DFT results

r²SCAN run on Al2Fe7 [No. 164] finished: D(E) averaged from about 0.4 eV below to about 0.4 eV above E_F = 0.543 states/eV per atom, spin polarization P close to the Fermi level = -34.46 %, maximum spin magnetic moment on a single atom = 2.503 μ_B
vdW-DF-cx run on Nb2AlC MAX phase [P63/mmc], Mg substituting for Al, 25% Mg finished: D(E) averaged from about 0.4 eV below to about 0.4 eV above E_F = 0.434 states/eV per atom
PET-OMat-S (machine-learned potential) run on ordered MgHf0.25Zr0.75RhGa [No. 215] finished: volume per atom = 17.3 Å³ per atom
r²SCAN run on NiPt5P [No. 123], Ni-site Cu, 1/4 substitution finished: D(E) averaged from about 0.4 eV below to about 0.4 eV above E_F = 0.698 states/eV per atom, spin polarization P close to the Fermi level = -24.52 %, maximum spin magnetic moment on a single atom = 1.270 μ_B
LDA run on ordered CdS0.75Te0.25 [No. 8] (remark: doubtful: it includes the strain energy of another functional's geometry) finished: formation energy per atom = -0.54 eV/atom
r2SCAN+rVV10 run on Au9AgIn2 [P4/mmm], Co substituting for Au (site 2 of 4), 1 in 18 finished: D(E) averaged from about 0.4 eV below to about 0.4 eV above E_F = 0.311 states/eV per atom, spin polarization P close to the Fermi level = -5.65 %, total magnetization of the cell = 1.938 μ_B, maximum spin magnetic moment on a single atom = 1.963 μ_B
MS0 run on PbIn9Zr4Mg2 [No. 8], dopant pair: middle finished: D(E) averaged from about 0.4 eV below to about 0.4 eV above E_F = 0.465 states/eV per atom
PBEsol run on MoBaSbO6 [No. 149], (11-20)-oriented surface, 8.1 Å slab finished: γ_surf = 0.52 J/m^2
r²SCAN run on ordered Ba0.375Ca0.125Sr0.5Cd [No. 160] finished: D(E) averaged from about 0.4 eV below to about 0.4 eV above E_F = 0.845 states/eV per atom, excess enthalpy over a mechanical mixture of R3m BaSrCd2 and R3m CaSrCd2 = 3.347 meV/atom
PET-OMAD-S (machine-learned potential) run on TaNb2Si5Ge [P1] finished: polycrystalline transverse sound velocity = 4.033 km/s, θ_D^el = 542.7 K
PBEsol run on In10Li2PrLa [No. 139] finished: net spin moment = 0.17 μ_B/atom
HSE06 run on Fe8Mo3Nb [No. 156], Fe-site Ni (site 4 of 4), 1/24 substitution finished: D(E) averaged from about 0.4 eV below to about 0.4 eV above E_F = 0.425 states/eV per atom, spin polarization P close to the Fermi level = 8.07 %, total magnetization of the cell = 65.56 μ_B, maximum spin magnetic moment on a single atom = 3.005 μ_B
r²SCAN run on Ir2Y5LaO14 [No. 12] finished: mass per unit volume = 6.910 g/cm^3, mean NN distance = 2.085 Å, cell parameter a = 7.361 Å, lattice parameter b = 10.50 Å, c = 7.409 Å, angle β between the conventional lattice vectors a and c = 90.16 °
PBEsol run on AlZn3Ag3 [No. 176], (0001)-oriented surface, 11.1 Å slab finished: γ_surf = 0.98 J/m^2
HSE06 run on Pt2ThB2C [No. 139], (1 0 0)-oriented surface, 5.7 Å slab finished: E_vac − E_F = 4.34 eV
rev-vdW-DF2 run on LiLaPtSn [F-43m], Ag substituting for Pt, 1 in 8 (remark: doubtful: it includes the strain energy of another functional's geometry) finished: substitution energy = 1.70 eV
HSE06 run on copper niobate (CuNb2O6), (100)-cut slab, approximately 11 Å thick, indexed in the ordered unit cell, with S on the outermost O sites (remark: doubtful) finished: electron affinity (EA) = 5.42 eV
LDA run on VMoS3Se [No. 8], nanosheet, 2L (remark: doubtful) finished: E_vac − E_F = 6.12 eV
PBEsol run on NpS [Fm-3m], (001) surface, 5.4 Å film finished: D(E) averaged from about 0.2 eV below to about 0.2 eV above E_F = 3.968 states/eV per atom, spin polarization P close to the Fermi level = 85.59 %, maximum spin magnetic moment on a single atom = 3.499 μ_B
PBEsol run on Cu2RhSc [No. 139], (1 0 0)-oriented surface, 5.5 Å slab finished: γ_surf = 2.14 J/m^2
r²SCAN run on Ge2Sb2SeTe4 [Cm], (010) surface, 5.9 Å film finished: ionization potential = 4.76 eV
SevenNet-0 (machine-learned potential) run on Al4AgYGe2 [No. 166] finished: c11 = 95.19 GPa, c12 = 67.69 GPa, c13 = 70.27 GPa, c33 = 105.1 GPa, c44 = 0.99 GPa
HISS run on Mo3CAs [No. 63] finished: volume per atom = 13.2 Å³ per atom
optPBE-vdW run on Zn5RhY6 [No. 65], (0 1 0)-oriented surface, 7.4 Å slab finished: E_vac − E_F = 3.67 eV